{"compound": "(101̄0)-oriented trigonal Ti₅Ni₇ surface", "space_group": "P3̄m1", "system": "slab thickness = 4.1 Å", "method": "MEAM (force field)", "surface energy per unit area [J/m²]": 2.52}